With r2SCAN meta-GGA, we obtain for an O atom (bonded to 1 Ga and 3 Zn; 2.72 Å from the defect) at interstitial H (charge -1; as H on metal; nearest metals Zn at 1.7 Å, Zn at 1.7 Å, Zn at 2.6 Å, Ga at 2.7 Å and Zn at 2.7 Å) in a-Ga-Zn-O (cation ratio Ga:Zn = 1:2) (remark: not checked against measurements; a learned potential made the glass; usually not the lowest form at this charge; without the cell's charged background, about 0.2 eV higher per unit of positive charge; with the core hole its sign may differ) an initial-state O 1s binding-energy shift (relative to its element's mean in the defect-free film) of 0.13 eV and an initial-state O 1s binding-energy shift (relative to the same atom without the defect) of -0.12 eV.
With transition-state theory with Eckart tunneling on PBE0-D3(BJ)//ωB97X-D3(BJ), we obtain for the gas-phase reaction Ru(cyclo[CHCHCHCHN])(EtCp) + Si(CH3)(OSiH3)3 → Ru(cyclo[CHCHCHCHN])(CH3) + Si(OSiH3)3(cyclo[C(CH2CH3)CHCHCHCH]) (second reactant: a molecular model of a methyl; surface modeled: a low-k organosilicate) (remark: not checked against measurements) a log10 of the rate constant in cm³ molecule⁻¹ s⁻¹ (100 °C, high-pressure limit) of -60.0, a log10 of the rate constant in cm³ molecule⁻¹ s⁻¹ (200 °C, high-pressure limit) of -50.9, a log10 of the rate constant in cm³ molecule⁻¹ s⁻¹ (300 °C, high-pressure limit) of -45.0 and a log10 of the rate constant in cm³ molecule⁻¹ s⁻¹ (400 °C, high-pressure limit) of -40.8.
With r2SCAN meta-GGA, we obtain for an O atom (bonded to 4 In; 3.00 Å from the defect) at interstitial H (charge -1; as a hydroxyl; nearest metals In at 2.5 Å, In at 2.6 Å, In at 2.8 Å, In at 2.9 Å and In at 3.3 Å) in In₂O₃ (amorphous) (remark: such values missed their lab check; a learned potential made the glass; it may ionize in a larger cell; metals trap two of the electrons, and in HSE06 such forms are almost never as stable as charge +1) a quadrupole coupling C_Q of ¹⁷O of -2.35 MHz and a field-gradient asymmetry η of 0.50.
Calculations on a vacuum-separated Hf₀.₅Zr₀.₅O₂ (001) slab containing 6 cation layers and constructed from the monoclinic structure (space group P21/c) (Hf and Zr in alternate planes, 2×1 cell, bare, doped with 2 Sc for Hf and 1 O vacancy per 53 Å² cell, dopants in the middle layers) with r²SCAN+rVV10 (remark: not checked against measurements) yield a mean effective coordination number of Sc of 5.5, a mean bond length of Sc of 2.095 Å, a mean Bader charge of Sc of 2.09 e, a shortest distance from Sc to Sc of 3.56 Å, a shortest distance from Sc to O vacancy of 2.14 Å and a mean change in the bond vectors far from the dopants of 0.14 Å.
With RPBE//rev-vdW-DF2, we obtain for the elementary step HCOOH* ⟶ CHOH* + O* on a Ru(101̄5) surface precovered with 2,3-dimethylbutadiene at 1.2 nm⁻² (1.69 nm² cell, dmbd: 2,3-dimethylbutadiene) (remark: any barrier to entering the layer is left out) an energy of the transition state relative to the gas-phase reactant of 0.26 eV.
Calculations on the band of the antisymmetric Hf-N stretch of N bonded to two C and Hf (mixed with the rock of CH3 bonded to N; symmetric N-C stretch of CH3 bonded to N; one mode per cell) at the reacting site after the step Mg-O-H* + Hf(NMe2)4 → Mg-O-Hf(NMe2)3* + HNMe2 (earlier: MgCp2 binds at O-H and loses Cp as CpH, then H2O replaces the grafted group's Cp with OH, releasing CpH) on α-cristobalite SiO₂(101) surface with 4.9 single silanol groups per nm² (1.6 nm² cell) with GGA-PBEsol (remark: such values missed their lab check in r2SCAN+rVV10; the product may have lower forms) yield a harmonic wavenumber of 528 cm-1.
Calculations on a single Sn adatom at a close-packed step of Ni(100) with RPBE yield a distance to the nearest Ni atom (at the step's foot) of 2.63 Å, a Bader charge (at the step's foot) of 0.37 e and a magnitude of its Hirshfeld spin moment (at the step's foot) of 0.08 μB.
Calculations on surface reaction Al(CH₃)₂Cl* → Al(CH₃)Cl* + CH₃* over Al-terminated θ-CuAl₂(001) pre-covered by 2.2 adsorbed dmap per square nanometre (1.83 nm² cell, dmap: 1-dimethylamino-2-propoxide) with r²SCAN+rVV10//rev-vdW-DF2 (remark: the same calculation in rev-vdW-DF2 missed its lab check on clean surfaces' barriers; the surface itself rearranges; the layer rearranges into a higher form than its reference, and a lower one may exist; getting through the layer probably has a higher barrier; it binds differently on the clean surface; the clean surface's cell may differ in width) yield an energy of the transition state less that on the clean surface, both relative to the gas of 0.64 eV.
Calculations on a Ga atom (bonded to 4 O; 2.91 Å from the defect) at an O vacancy (charge +2; the missing O was bonded to 3 Ga; nearest metals Ga at 1.8 Å, Ga at 2.4 Å, Ga at 2.6 Å, Ga at 2.9 Å and Ga at 3.3 Å) in a-Ga-Zn-O (cation ratio Ga:Zn = 5:1) with r2SCAN meta-GGA (remark: not checked against measurements; a learned potential made the glass; includes a lasting rearrangement of the glass; without the cell's charged background, about 0.2 eV higher per unit of positive charge; with the core hole its sign may differ) yield an initial-state Ga 1s binding-energy shift (relative to its element's mean in the defect-free film) of 0.26 eV and an initial-state Ga 1s binding-energy shift (relative to the same atom without the defect) of 0.22 eV.
With DFT-LDA, we obtain for antipolar orthorhombic ZrO₂ (space group 61, Pbca) with Al occupying 6.25% of cation sites and compensating vacancies on 1.56% of O sites, dopant layers filling adjacent cation planes in turn along the polar phase's b axis (stress-free, Zr30Al2O63 cell) (remark: not checked against measurements) an energy relative to the polar Pca21 phase of -1.8 meV per formula unit.
Calculations on cubic rocksalt (B1) ZnO with sodium and indium substituting 8.33% and 8.33% of the cations, respectively (stress-free, one quasi-random Zn40Na4In4O48 cell) with HSE06 on r²SCAN+rVV10 geometries (remark: not checked against measurements) yield a highest filled level relative to the wurtzite phase's (aligned at the anions) of -0.14 eV and a lowest empty level relative to the wurtzite phase's (aligned at the anions) of 0.46 eV.
Calculations on the band of the up-and-down vibration of H bonded to three Mo (mixed with the in-plane vibration of H bonded to three Mo; one mode per cell) at the reacting site after the step OMe* → H2C=O* + H* (earlier: OMe is adsorbed alone) on clean Mo(110) (1.1 nm² cell) with rev-vdW-DF2 (remark: not checked against measurements; the product may have lower forms) yield an infrared intensity (per cell, field normal to the surface) of 0.4 km/mol.